Computed values

At the r²SCAN+rVV10 level, Hf0.5Zr0.5O2 in the polar orthorhombic Pca2_1 structure with Al replacing 6.25% and Ge replacing 3.12% of the cations, charge-balanced by vacancies on 1.56% of the O sites (σ = 0, one Zr15Hf14Al2GeO63 SQS supercell, coherent polarization reversal with polar/spacer layer exchange) shows a mean travel of the anions relative to the cations of 0.387 Å and an effective charge of an anion over its travel of -1.96 e.
At the r²SCAN+rVV10 level, a tetragonal BaTiO3(001) film (space group P4mm) between two short-circuited LaO-terminated LaNiO3(001) electrodes (17 cation planes thick, ending in TiO2, cubic perovskite LaNiO3 strained to fit the film, abrupt single-domain model, planes counted from the interface that the polarization points away from) (remark: not checked against measurements) shows a density of states at the Fermi level in cation plane 13 of 0.19 per eV per cation, a density of states at the Fermi level in cation plane 14 of 0.0032 per eV per cation, a density of states at the Fermi level in cation plane 15 of 0.30 per eV per cation, a density of states at the Fermi level in cation plane 16 of 0.0033 per eV per cation and a density of states at the Fermi level in cation plane 17 of 0.21 per eV per cation.
According to LAK on r²SCAN geometries, a Ga atom (bonded to 4 O at 1.82 to 1.91 Å) in amorphous In-Ga-Zn oxide (In:Ga:Zn = 5:1:3) (defect-free, quenched sample 4) (remark: such values missed their lab check; a learned potential made the glass) has a quadrupole coupling C_Q of ⁷¹Ga of 14.5 MHz.
At the r²SCAN+rVV10 level, non-polar orthorhombic (Pbcn) HfO2 (clamped to the polar phase's (111) plane at +3% biaxial strain, in its own lowest orientation) shows a mean Bader charge of Hf of 2.74 e and a mean Bader charge of O of -1.37 e.
At the CCSD(T)//ωB97X-D3(BJ) level, gaseous ZrF(OH) (name: fluoro(hydroxo)zirconium) (remark: not checked against measurements; a ground state's spin is unsure; not a one-electron transition, so may not be a spectrum's first strong band) shows a vertical ionization energy of 6.94 eV.
According to transition-state theory on r²SCAN+rVV10, the etch step (*O)2SiF2 + Cl(g) → (*O)SiClF2 + *O• (Cl• breaking the Si-O back bond, from the Si side; once the site has reacted with 1 HF) on amorphous SiO2 (4.1 F nm⁻²) (initial first coordination shell of one Si: F at 1.56, 1.57 Å and O at 1.60, 1.60 Å, in-plane cell area 1.45 nm²) (remark: this method missed its lab check on barriers; one patch of a glass that a learned potential made; one site of one small amorphous model; semilocal DFT tends to lower or remove radicals' barriers; the surface is metastable, as it has a lower form) has a log10 of the rate constant of crossing the barrier in s⁻¹ (from the adsorbed state, 25 °C) of -8.3, a log10 of the rate constant of crossing the barrier in s⁻¹ (from the adsorbed state, 250 °C) of 0.4 and a log10 of the rate constant of crossing the barrier in s⁻¹ (from the adsorbed state, 600 °C) of 5.0.
At the LDA level, Ruddlesden-Popper-type Ba2TiO4 (I4/mmm phase under 0% (001) epitaxial strain, Ruddlesden-Popper aristotype axes chosen so that a ≤ b) (remark: the same calculation in r2SCAN+rVV10 missed its lab check; functionals disagree on whether it's polar; r2SCAN+rVV10 missed a lab check of how strain shifts anatase's soft mode) shows a soft-mode frequency along a of 71 cm-1, a soft-mode frequency along b of 71 cm-1, a soft-mode frequency along c of 193 cm-1, a soft-mode share of the ionic permittivity along a of 0.99, a soft-mode share of the ionic permittivity along b of 0.99 and a soft-mode share of the ionic permittivity along c of 0.50.
At the ωB97X-D3(BJ) level, the gas-phase abstraction Ru(dmpd)2 + H → Ru(CH3C(CH2)CHC(CH2)CH2)(dmpd) + H2 (dmpd: 2,4-dimethylpentadienyl) shows an activation entropy at 298 K and 1 bar (from separated reactants, doublet path) of -91.5 J/(mol K) and a zero-point contribution to the activation enthalpy (from separated reactants, doublet path) of -6.4 kJ/mol.
At the RPBE on r²SCAN geometries level, vacancy-mediated migration of Sn in ruthenium aluminide [Pm-3m] (Al sublattice, paired with V_Al, rich limits at the elemental references or the onset of spontaneous vacancy formation, other compounds not considered) (remark: the same calculation in r2SCAN missed its lab check; a structure wasn't relaxed in its final electronic state; the vacancy wasn't relaxed in its final electronic state; diffusion in real samples may be far faster) shows an activation energy of diffusion with equilibrium vacancies (Ru-rich) of 5.01 eV and an activation energy of diffusion with equilibrium vacancies (Al-rich) of 6.27 eV.
According to HSE06 on r²SCAN geometries, an O atom (neighbours Ga at 1.87 Å (which has 4 O), Ga at 1.89 Å (3 O), Ga at 2.00 Å (4 O); 2.84 Å from the defect) at an O vacancy (charge +1; the missing O was bonded to 3 Ga; nearest metals Ga at 1.7 Å, Ga at 1.9 Å, Ga at 2.6 Å, Zn at 3.4 Å and Ga at 3.4 Å) in amorphous In-Ga-Zn-O (In:Ga:Zn = 1:4:1) (remark: not checked against measurements; a learned potential made the glass; this form is never the stable one in HSE06) has an isotropic ¹⁷O hyperfine coupling of -62.0 MHz, a principal ¹⁷O hyperfine value (smallest in size) of -44.0 MHz, a principal ¹⁷O hyperfine value (middle in size) of -44.0 MHz and a principal ¹⁷O hyperfine value (largest in size) of -98.0 MHz.
At the HSE06 level, Ga-site Mn in beta-gallium(III) oxide (spin-2 defect with charge 0, at the gallium site surrounded by 6 oxygen atoms at an average of 2.00 Å, symmetry close to C1) shows a net spin on all the Ga atoms of 0.03 electrons, a net spin on all the Mn atoms of 3.77 electrons and a net spin on all the O atoms of 0.19 electrons.
At the r²SCAN + T-matrix and Boltzmann transport level, interstitial H in wurtzite InN [P63mc] (charge +1, no free-carrier scattering, 1e20 defects/cm³, averaged over directions) (remark: this method missed its lab check on dopants that give free carriers; the defect's scattering is probably a little low; rough, as an atom is too loosely held to be harmonic) shows a reduction of the lattice thermal conductivity at 300 K of 46 % and an added thermal resistivity at 300 K of 7.2 m K/kW.
According to ωB97X-D3(BJ), gaseous Ta(SiH3)Cl4⁻ (doublet, anion of: tetrachloro(silyl)tantalum) has a Ta-Si distance of 2.579 Å, a shortest Ta-Cl distance (center to ligand) of 2.334 Å, a longest Ta-Cl distance (center to ligand) of 2.404 Å, a smallest Cl-Ta-Cl angle of 90 degrees, a largest Cl-Ta-Cl angle of 179 degrees and a smallest Cl-Ta-Si angle of 87 degrees.
At the HSE06 level, an H interstitial near where Al2O3 meets the (0001) face of GaN (3.5 Å into GaN from interface 2, N face (000-1) of GaN against Al2O3, bonded to 1 N at charge +1 and to 3 Ga at charge -1) (remark: one site in one model; its depth differs with its charge; this method missed its lab check; includes rebonding) shows a mass-weighted displacement ΔQ between the charge states (+1/-1) of 6.0 amu^½ Å.
According to r²SCAN ΔSCF on r²SCAN+rVV10 geometries, a Co atom (in C6H5CoO; bonded to 6 C, and to 3 W of the surface) of reacted CoCp(CO)2 (split into C6H5CoO (on W) and CO (on W)) on adsorbate-free W (110) facet (surface concentration Γ = 0.88 nm⁻²) (remark: not checked against measurements; other products may be lower; less sure for a transition metal in a compound) has a core-level Co 2p3/2 binding-energy shift (relative to Co bonded to 7 C in gaseous CoCp(CO)2, after adding the adsorbate-free surface's work function) of -2.70 eV, an initial-state part of the Co 2p3/2 shift (relative to Co bonded to 7 C in gaseous CoCp(CO)2, after adding the adsorbate-free surface's work function) of 0.62 eV and a final-state (screening) part of the Co 2p3/2 shift (relative to Co bonded to 7 C in gaseous CoCp(CO)2, after adding the adsorbate-free surface's work function) of -3.32 eV.
At the HSE06 (partly with r²SCAN force constants) + T-matrix and Boltzmann transport level, Al-site Fe in alpha-aluminum oxide [R-3c] (neutral defect with 5 unpaired electrons, concentration 1 × 10²⁰ cm⁻³) (remark: the same calculation in r2SCAN missed its lab check; leaves out scattering by the defect's spin or reorientation) shows a lattice thermal conductivity at 300 K (perpendicular to c) of 32.9 W/(m K) and a lattice thermal conductivity at 300 K (along c) of 33.9 W/(m K).
According to r²SCAN, interstitial H in amorphous In-Zn oxide (In:Zn = 2:1) (168-atom sample no. 4) (remark: a learned potential made the glass; not checked against measurements) has a mean energy over all O sites, relative to the most stable form found (charge +1) of 0.98 eV and a standard deviation of the energy over all O sites (charge +1) of 0.42 eV.
At the r²SCAN+rVV10 level, PhSH adsorbed on amorphous Si3N4 with 4.3 NH2 and 4.3 NH per nm² (coverage 0.86 per nm², intact) (remark: one small patch, and a learned potential made the glass; the surface is metastable, as it has a lower form) shows a deformation energy of the surface of 0.05 eV, a deformation energy of the adsorbate of 0.12 eV, an interaction energy of the deformed adsorbate and surface of -0.98 eV and a nonlocal dispersion term of the adsorption energy of -0.42 eV.
At the ωB97X-D3(BJ) level, gaseous Zn(NHMe)2⁺ (doublet, cation of: bis(methylamido)zinc) shows a Hirshfeld charge on the Zn atom of 0.68 e, a least positive Hirshfeld charge on one methylamido ligand of -0.04 e, a most positive Hirshfeld charge on one methylamido ligand of 0.36 e, a Hirshfeld spin population on the Zn atom of 0.00, a lowest Hirshfeld spin population on one methylamido ligand of 0.17 and a highest Hirshfeld spin population on one methylamido ligand of 0.83.
At the B3LYP-D4/C-PCM with no outer waters level, [Fe(C3H4N2)2(H2O)4]3+ (solvent: water) (octahedral, sextet, ligand bound by 2 ring N, protonated at ring N ×2; ligand, in any protonation state: pyrazole) shows a highest harmonic wavenumber of 3801 cm-1.
According to HSE06, wurtzite ZnO co-doped with Na (25% of cation sites) and Ga (25% of cation sites) (relaxed lattice parameters and positions (zero stress), one Zn24Na12Ga12O48 SQS, no configurational averaging) (remark: not checked against measurements) has an electromechanical coupling kt² of 9.7 %.
According to ωB97M-V//ωB97X-D3(BJ), the gas-phase dissociative ionization e⁻ + Zr(CH2Ph)Cl3 → Zr(CH2Ph)Cl2 + Cl⁺ + 2 e⁻ (remark: not checked against measurements) has a thermochemical threshold energy at 0 K of 17.75 eV.
According to rev-vdW-DF2//r²SCAN+rVV10, the reaction GeH3* → GeH2* + H* (decomposition of an adsorbed fragment; the group's H moves to a surface Si atom that is three or more bonds from its site, and its Ge atom bonds to a surface Si atom that is two bonds from its site) at the two atoms of one dimer (Si-GeH3 and Si-H) on Si(001)-(2×1) with no spectator adsorbates around the reaction site (surface cell area 2.36 nm²) (remark: not checked against measurements; the path was followed in a higher electronic state) has a reaction energy of -0.51 eV.
At the LAK level, PtCu3 [Pm-3m] (r2SCAN structure) shows a ballistic conductance per area (across the (001) plane) of 0.804 ×10¹⁵ S/m², a ballistic conductance per area (across the (110) plane) of 0.875 ×10¹⁵ S/m² and a ballistic conductance per area (across the (111) plane) of 0.882 ×10¹⁵ S/m².